At the B1WC level, MgZn5STe2Se3 (Pm) shows a calculated bandgap energy of 1.96 eV.